First-principles data

- tin germanide SnGe (space group R-3m), (02-21) surface: r²SCAN E_surf 0.9 J m-2
- cobalt phosphide Co₁₇P₈ (space group Fm-3m), (3 1 1) surface: r²SCAN E_surf 2.0 J m-2
- yttrium magnesium scandium sulfide YMgScS₄ (space group Imma), (1 1 0) surface: r²SCAN (remark: may be polar) E_surf 0.8 J m-2
- titanium tin fluoride TiSnF₆ (space group P1), (0 0 1) surface: r²SCAN E_surf 0.1 J m-2